Computed values

## gaseous AlCl(OMe), name: chloro(methoxo)aluminium
binary-encounter-Bethe (BEB) theory on Hartree-Fock orbitals with an ωB97M-V threshold results
remark: this method missed its lab check
maximum total electron ionization cross section σ_max: 10.1 Å²

## gaseous AlCl2(NHMe), name: dichloro(methylamido)aluminium
binary-encounter-Bethe (BEB) theory on G0W0 levels//ωB97X-D3(BJ) results
remark: this method missed its lab check
maximum total electron ionization cross section σ_max: 14.8 Å²

## gaseous P(OH)(OiPr)2, name: hydroxydiisopropoxyphosphine
binary-encounter-Bethe (BEB) theory on G0W0 levels//ωB97X-D3(BJ) results
remark: this method missed its lab check
maximum total electron ionization cross section σ_max: 25.7 Å²

## gaseous GeF(OH), name: fluoro(hydroxo)germanium
binary-encounter-Bethe (BEB) theory on Hartree-Fock orbitals with an ωB97M-V threshold results
remark: this method missed its lab check
maximum total electron ionization cross section σ_max: 5.51 Å²

## gaseous RuH2(CO)2, name: dicarbonyldihydridoruthenium
binary-encounter-Bethe (BEB) theory on G0W0 levels//ωB97X-D3(BJ) results
remark: not checked against measurements
maximum total electron ionization cross section σ_max: 13.5 Å²
position of the maximum in the electron ionisation cross-section: 81 eV

## gaseous GeF3I, name: trifluoroiodogermane
binary-encounter-Bethe (BEB) theory on G0W0 levels//ωB97X-D3(BJ) results
remark: this method missed its lab check
maximum total electron ionization cross section σ_max: 10.3 Å²

## gaseous [InCl3]2, name: indium trichloride dimer
binary-encounter-Bethe (BEB) theory on Hartree-Fock orbitals with an ωB97M-V threshold results
remark: this method missed its lab check
maximum total electron ionization cross section σ_max: 23.7 Å²

## gaseous TeCl(NiPr2), name: chloro(diisopropylamido)tellurium
binary-encounter-Bethe (BEB) theory on Hartree-Fock orbitals with an ωB97M-V threshold results
remark: this method missed its lab check
maximum total electron ionization cross section σ_max: 25.5 Å²

## gaseous InBr3(NCMe), name: (acetonitrile)tribromoindium
binary-encounter-Bethe (BEB) theory on Hartree-Fock orbitals with an ωB97M-V threshold results
remark: this method missed its lab check
maximum total electron ionization cross section σ_max: 21.7 Å²

## gaseous TiCl3(hfac), name: trichloro(hexafluoroacetylacetonato)titanium
binary-encounter-Bethe (BEB) theory on Hartree-Fock orbitals with an ωB97M-V threshold results
remark: not checked against measurements
maximum total electron ionization cross section σ_max: 25.3 Å²
position of the maximum in the electron ionisation cross-section: 96 eV

## gaseous Zr(NH2)2(NMe2), name: diamido(dimethylamido)zirconium
binary-encounter-Bethe (BEB) theory on G0W0 levels//ωB97X-D3(BJ) results
remark: not checked against measurements
maximum total electron ionization cross section σ_max: 20.8 Å²
position of the maximum in the electron ionisation cross-section: 70 eV

## gaseous TeH(SH), name: hydrido(sulfanyl)tellurium
binary-encounter-Bethe (BEB) theory on G0W0 levels//ωB97X-D3(BJ) results
remark: this method missed its lab check
maximum total electron ionization cross section σ_max: 10.5 Å²

## gaseous TiF4(PH3), name: tetrafluoro(phosphine)titanium
binary-encounter-Bethe (BEB) theory on G0W0 levels//ωB97X-D3(BJ) results
remark: not checked against measurements
maximum total electron ionization cross section σ_max: 12.2 Å²
position of the maximum in the electron ionisation cross-section: 98 eV

## gaseous NiHI, name: hydridoiodonickel
binary-encounter-Bethe (BEB) theory on G0W0 levels//ωB97X-D3(BJ) results
remark: not checked against measurements
maximum total electron ionization cross section σ_max: 9.18 Å²
position of the maximum in the electron ionisation cross-section: 64 eV

## gaseous IrClBr3, name: tribromochloroiridium
binary-encounter-Bethe (BEB) theory on G0W0 levels//ωB97X-D3(BJ) results
remark: not checked against measurements; a ground state's spin is unsure
maximum total electron ionization cross section σ_max: 22.3 Å²
position of the maximum in the electron ionisation cross-section: 65 eV

## gaseous InH2(OH), name: dihydrido(hydroxo)indium
binary-encounter-Bethe (BEB) theory on Hartree-Fock orbitals with an ωB97M-V threshold results
remark: this method missed its lab check
maximum total electron ionization cross section σ_max: 6.53 Å²

## gaseous Hf(NHtBu)(OMe)3, name: (tert-butylamido)trimethoxohafnium
binary-encounter-Bethe (BEB) theory on G0W0 levels//ωB97X-D3(BJ) results
remark: not checked against measurements
maximum total electron ionization cross section σ_max: 34.1 Å²
position of the maximum in the electron ionisation cross-section: 77 eV